First-principles data

DD-r2SCANH with spin-orbit coupling gives Mg3Se2S (Cmc21) a calculated electronic band gap of 4.85 eV.
HSE06 predicts that GaB4As5 (I-4) has a calculated electronic band gap of 1.78 eV.
r2SCAN+rVV10 predicts that Mg4TeSe3 (I-42m) has a calculated electronic band gap of 2.96 eV.
HSE06 predicts that Ba4SmSbS4 (I4/m) (remark: 4f levels left out) has a calculated electronic band gap of 1.40 eV.
HSE06 predicts that Al2VS4 (P-3m1) has a calculated electronic band gap of 1.88 eV.
HSE06+D3 predicts that Cs3LiAg2TeS2 (P21/m) has a calculated electronic band gap of 2.07 eV.
r2SCANh gives Zn8Ge6IrSbO24 (P-1) a calculated electronic band gap of 1.68 eV.
HSE06 predicts that mercury ferrite (HgFe2O4) (Fd-3m) has a calculated electronic band gap of 2.44 eV.
HSE06 predicts that SrB2O3F2 (P21/c) has a calculated electronic band gap of 9.12 eV.
HSE06 predicts that SrLaAlTiO6 (F-43m) has a calculated electronic band gap of 4.46 eV.
HSE06 gives Mg5PtV12O36 (C2/m) a calculated electronic band gap of 1.35 eV.
r2SCAN predicts that InBrF2 (P42/mnm) has a calculated electronic band gap of 2.22 eV.